Computed values

compound  functional  remark  ideal work of separation [J/m²]
rock-salt NbN(100)/TcP₃(100) junction  r2SCAN+rVV10  this method failed a lab check: work of separation  1.80